Computed values

crystal, system, functional, remark, segregation energy from the film's middle (negative if favorable) [eV per Lu]
a free-standing (100) film of 6 cation layers cut from polar orthorhombic (Pca21) HfO2, "polar axis c, 1×2 cell, bare, doped with 2 Lu for Hf and 1 O vacancy per 51 Å² cell, dopants in the second cation layer", r2SCAN+rVV10, this method missed its lab check; the doped film is only metastable with the dopants in the middle; includes a rearrangement of a face with the dopants in the middle, -0.175